First-principles data

| crystal | symmetry | system | functional | result |
|---|---|---|---|---|
| In4Ga2As3Sb3 | P3m1 | - | DFT (PBEsol) | theoretical bandgap energy 0.0 eV |
| VTaGe | No. 189 | - | r2SCAN+rVV10 | formation enthalpy -0.4 eV/atom |
| Al2Ga3TlP6 | No. 156 | - | GFN1-xTB (tight binding) | V/N 23 Å³/atom |
| SnCaAg2S4 | No. 121 | - | HSEsol | theoretical bandgap energy 2.0 eV |
| Al3InSb2As2 | No. 160 | - | DFT (PBEsol) | formation enthalpy -0.2 eV/atom |
| Zn2RhGd3 | No. 123 | - | PET-OMat-S (machine-learned potential) | lowest optical-branch frequency at the BZ center (negative for an imaginary mode) 43.58 cm^-1 |
| Zn4SSeTe2 | No. 160 | - | PET-OMat-S (machine-learned potential) | lowest optical-branch frequency at the BZ center (negative for an imaginary mode) 35.47 cm^-1 |
| ZrMgN2 | No. 166 | - | DFT (PBEsol) | V/N 11 Å³/atom |
| AuIn4As5 | No. 44 | - | BEEF-vdW | V/N 29 Å³/atom |
| Rb2TeO2F4 | I4/m | -1.6% uniaxial strain along [001] | MS-PBEl | V/N 21 Å³/atom |
| HfBa2O4 | No. 139 | - | PET-OMAD-S (machine-learned potential) | V/N 16 Å³/atom |
| TiHfWO6 | No. 1 | - | HSE06 hybrid DFT | excess enthalpy over a mechanical mixture of C2 WTi2O6 and C2 WHf2O6 -1.580 meV per atom |
| Mg5CaSe6 | No. 8 | - | DFT (PBEsol) | low-frequency dielectric constant 7 |
| Hf2GeAs3 | No. 115 | - | r2SCAN meta-GGA | density of electronic states g(E) within roughly 0.2 eV on either side of the Fermi level 0.296 states/eV per atom; orientationally averaged unscreened plasma frequency 4.134 eV; in-plane Drude plasma frequency 4.829 eV; ωp ∥ c 2.153 eV; orientationally averaged ρλ figure of merit 20.29 10⁻¹⁶ Ω m²; resistivity–mean free path product in the basal plane 15.40 10⁻¹⁶ Ω m² |
| Cu3ScLuLa | No. 139 | - | MACE-MPA-0 (machine-learned potential) | GH 33.81 GPa; Hill-averaged Young's modulus 87.41 GPa; elastic stiffness coefficient c11 119.3 GPa; elastic stiffness coefficient c12 35.07 GPa; elastic stiffness coefficient c13 50.01 GPa; elastic stiffness coefficient c33 125.2 GPa |
| SrPb5Te6 | C2/m | +3% biaxial strain in the (010) plane | r2SCAN meta-GGA | maximum first-shell bond length around strontium 3.422 Å; strain perpendicular to the (010) plane -2.056 % |